First-principles data

Within r2SCAN, Ca2Co2Ni15 [No. 166] is found to have a NN Co–Co separation of 2.22 Å, a NN Ni–Ni separation of 2.35 Å and a nearest-neighbour bond length d(Ca–Ni) of 2.93 Å.
Within r2SCAN, LaNi3Zn2 [P6/mmm] is found to have a nearest-neighbour bond length d(Ni–Zn) of 2.44 Å, a NN Ni–Ni separation of 2.48 Å and a nearest-neighbour bond length d(La–Ni) of 2.82 Å.
Within r2SCAN, GaH6Li2Tc [No. 8] is found to have a nearest-neighbour bond length d(Tc–H) of 1.66 Å, a nearest-neighbour bond length d(Li–H) of 1.84 Å and a nearest-neighbour bond length d(Ga–H) of 1.96 Å.
Within r2SCAN+rVV10, F2Sn [No. 12] is found to have a nearest-neighbour bond length d(Sn–F) of 2.09 Å.
Sr4Ce3PuN8 [R-3m] was studied in r2SCAN, where its nearest-neighbour bond length d(Pu–N) equals 2.41 Å, its nearest-neighbour bond length d(Ce–N) equals 2.43 Å and its nearest-neighbour bond length d(Sr–N) equals 2.72 Å.
Within r2SCAN+rVV10, GaLaTe2 [No. 166] is found to have a nearest-neighbour bond length d(La–Te) of 3.23 Å and a nearest-neighbour bond length d(Ga–Te) of 3.25 Å.
In3LaNi [No. 62] was studied in r2SCAN, where its nearest-neighbour bond length d(Ni–In) equals 2.59 Å and its nearest-neighbour bond length d(La–In) equals 3.29 Å.
Within r2SCAN, CoRhScSi2 [No. 119] is found to have a nearest-neighbour bond length d(Co–Si) of 2.30 Å, a nearest-neighbour bond length d(Rh–Si) of 2.30 Å and a nearest-neighbour bond length d(Sc–Si) of 2.97 Å.
Within r2SCAN, Au2PtSn3 [No. 167] is found to have a NN Au–Au separation of 2.74 Å and a nearest-neighbour bond length d(Pt–Sn) of 2.79 Å.
CaGa2NiPd [No. 119] was studied in r2SCAN, where its nearest-neighbour bond length d(Ni–Ga) equals 2.44 Å, its nearest-neighbour bond length d(Pd–Ga) equals 2.44 Å and its nearest-neighbour bond length d(Ca–Ga) equals 3.16 Å.
NiRh2Zn4 [I4/mmm] was studied in r2SCAN, where its nearest-neighbour bond length d(Ni–Zn) equals 2.52 Å and its nearest-neighbour bond length d(Rh–Zn) equals 2.52 Å.
Within r2SCAN, FNp2O4 [No. 166] is found to have a nearest-neighbour bond length d(Np–O) of 2.24 Å and a nearest-neighbour bond length d(Np–F) of 2.27 Å.
Ag2As2EuSr [No. 164] was studied in r2SCAN, where its nearest-neighbour bond length d(Ag–As) equals 2.61 Å, its nearest-neighbour bond length d(Eu–Ag) equals 3.29 Å and its nearest-neighbour bond length d(Sr–As) equals 3.36 Å.
Within r2SCAN+rVV10, HgS4SbTl2 [No. 5] is found to have a nearest-neighbour bond length d(Sb–S) of 2.46 Å, a nearest-neighbour bond length d(Hg–S) of 2.54 Å and a nearest-neighbour bond length d(Tl–S) of 2.87 Å.
Within r2SCAN, AuSnV6 [No. 38] is found to have a NN V–V separation of 2.52 Å, a nearest-neighbour bond length d(V–Au) of 2.70 Å and a nearest-neighbour bond length d(V–Sn) of 2.72 Å.
Within r2SCAN, AsPtYb [No. 194] is found to have a nearest-neighbour bond length d(Pt–As) of 2.45 Å, a nearest-neighbour bond length d(Yb–As) of 3.12 Å and a nearest-neighbour bond length d(Yb–Pt) of 3.12 Å.